* ScYRb₂S₄, slab model of the (11-20) surface, thickness of about 8 Å, with substitution of the outermost Rb by Na: DFT-r2SCAN calculated band gap Eg 2.68 eV
* Sn₈CoCa₂ (P4/mmm, #123), neutral tin antisite on the calcium site, 33 atoms per supercell: DFT-r2SCAN mean density of states in a window of roughly ±0.4 eV centred on EF 0.411 states/eV per atom
* Sb₂Se₂Te (R3m, #160), iridium substitutional on antimony (next to 6 Se), 1 out of 14: TM (remark: doubtful: it includes the strain energy of another functional's geometry) energy of substitution 0.71 eV
* SnGeO₃ (P2₁/c, #14), two-dimensional structure, 1-layer: vdW-DF3-opt2 VBM depth below vacuum 6.13 eV